DFT results

r²SCAN gives a (0 0 1)-oriented Na2Ti2Sb2O surface (I4/mmm, tetragonal) (Na termination above Sb) a surface formation energy of 0.24 J m-2. r²SCAN predicts that a (1 1 1)-oriented HfMo2 surface (Fd-3m, cubic) (half a layer of Mo termination above Hf) has a surface formation energy of 3.10 J m-2. r²SCAN predicts that a (0 0 1)-oriented NdAuAl surface (Pnma, orthorhombic) (Nd termination above Au) has a surface formation energy of 1.39 J m-2. r2SCAN+rVV10 predicts that the (001) surface of CaSb2 (P21/m) (ending in Sb over Ca) has a surface formation energy of 0.61 J m-2. r²SCAN gives a (1 0 0)-oriented half-Heusler ScPtSb surface (half a layer of Pt termination above ScSb) a surface formation energy of 1.40 J m-2. r²SCAN predicts that a (0 0 1)-oriented ScCo2Si2 surface (I4/mmm, tetragonal) (half a layer of Sc termination above Si) has a surface formation energy of 1.95 J m-2. r2SCAN+U predicts that a (0 2 1)-oriented Ni3Se4O10Cl2 surface (C2/m, monoclinic) (O (out of SeO) termination above Se (out of SeO) and NiO2Cl) has a surface formation energy of 0.24 J m-2. r²SCAN predicts that a (0 0 1)-oriented Cu2MgSiSe4 surface (I-42m, tetragonal) (half a layer of Cu termination above 2 Se) has a surface formation energy of 0.33 J m-2. r²SCAN predicts that a (0 0 1)-oriented Mg5AgIn4 surface (P4/mmm, tetragonal) (half a layer of Mg termination above In, Mg, In, Mg and Ag) has a surface formation energy of 0.78 J m-2. r²SCAN gives a (1 0 0)-oriented C15 MgCu2 surface (half a layer of Mg termination above 2 Cu) a surface formation energy of 1.43 J m-2. r2SCAN+rVV10 predicts that a (0 1 0)-oriented sylvanite AgAuTe4 surface (Ag termination above 2 Te) has a surface formation energy of 0.36 J m-2. r²SCAN gives a (10-10)-oriented ScIr3B2 surface (P6/mmm, hexagonal) (half a layer of ScIr termination above B) a surface formation energy of 2.31 J m-2. r2SCAN+rVV10 gives a (0001)-oriented EuIn2P2 surface (P6_3/mmc, hexagonal) (In termination above P) a surface formation energy of 1.12 J m-2. r²SCAN predicts that a (0 1 0)-oriented lanthanum zirconate surface (Cmc2_1, orthorhombic) (LaO termination above O) has a surface formation energy of 0.86 J m-2. r²SCAN predicts that a (0001)-oriented Yb2Sn surface (P6_3/mmc, hexagonal) (half a layer of Yb termination above YbSn) has a surface formation energy of 0.88 J m-2. r2SCAN+rVV10 gives a (0 0 1)-oriented cesium thiocyanate surface (Pnma, orthorhombic) (S termination above Cs) a surface formation energy of 0.22 J m-2. r²SCAN gives a (1 0 1)-oriented Ba(NO3)Cl surface (Pnma, orthorhombic) (Cl termination above Ba) a surface formation energy of 0.38 J m-2. r²SCAN predicts that the (10-10) surface of AlB2-type YB2 (P6/mmm) (ending in half a plane of Y over B) has a surface formation energy of 2.37 J m-2. r2SCAN+U gives a (01-12)-oriented NiGeO3 surface (R-3, rhombohedral) (O termination above O and NiGe) a surface formation energy of 1.44 J m-2. r²SCAN gives a (0 0 1)-oriented barium dititanate surface (Pnma, orthorhombic) (O termination above Ba) a surface formation energy of 0.82 J m-2. r²SCAN predicts that a (0 0 1)-oriented monoclinic silicon pyrophosphate surface (O termination above P) has a surface formation energy of 0.81 J m-2. r²SCAN predicts that a (0 1 0)-oriented NaAuS4O14 surface (P2_1/c, monoclinic) (O termination above O, S and 2 O) has a surface formation energy of 0.11 J m-2. r2SCAN+rVV10 predicts that the (100) surface of CdSb2 (I4122) (ending in half a plane of Cd over Sb) has a surface formation energy of 0.55 J m-2. r²SCAN predicts that a (0 0 1)-oriented YPd surface (Cmcm, orthorhombic) (YPd termination above YPd) has a surface formation energy of 1.31 J m-2.